MACE-MPA-0 (machine-learned potential) gives TaMo2 in Fmmm a V/N of 16 Å3/atom.